Calculated properties

With DFT (PBEsol), we obtain for Mn substituting for Nb in NbCo2 (Fd-3m) (1 in 8) a unit-cell parameter a of 6.622 Å, an average bond length at the dopant site (16 nearest neighbors) of 2.745 Å and a volume change per atom of -1.047 %.